DFT results

Calculations on Ba2Zn2PSbF2 [P4mm] with DFT (r2SCAN) yield a heat of formation of -2.04 eV atom⁻¹.